Calculated properties

| Compound | Symmetry | Theory | Remark | Magnetization M [μ_B/atom] |
|---|---|---|---|---|
| Al4Mg19Ca6 | F-43m, no. 216 | r2SCAN | - | 0.0 |
| Ni2GeSe | Pmma, no. 51 | r2SCAN+rVV10 | the magnetic order is undecided | 0.0 |
| TiInS2 | R-3m, no. 166 | r2SCAN | - | 0.0 |
| SnPb3Te4 | Pm-3m, no. 221 | r2SCAN+rVV10 | - | 0.0 |
| Ho2Hf2O7 | Fd-3m | r2SCAN | 4f moments left out | 0.0 |
| Hf2TlH | P4/nmm | r2SCAN | - | 0.0 |
| Pt3Mo3C | C2/m, no. 12 | r2SCAN | - | 0.0 |
| Hf4KRbSb4ON | P2/m, no. 10 | r2SCAN | - | 0.0 |
| GaNi3Mn2 | I4/mmm, no. 139 | r2SCAN | - | 1.6 |
| Ru2CaO6 | P-31m, no. 162 | r2SCAN+rVV10 | - | 0.0 |
| Al3Ni2Co3 | P4/mmm, no. 123 | r2SCAN | the magnetic order is undecided | 0.7 |
| TiAl3Ga5O14 | P1, no. 1 | PBEsol | - | 0.0 |
| lutetium disilicate (Lu2Si2O7) | Fd-3m, no. 227 | r2SCAN | - | 0.0 |
| AgCuPt2Sr5Sb4Cl2 | P2/m, no. 10 | r2SCAN+rVV10 | - | 0.0 |
| Na2Li4SbAs | I41/amd | HSE06 | - | 0.0 |
| tin monotelluride (SnTe) | R-3, no. 148 | r2SCAN+rVV10 | - | 0.0 |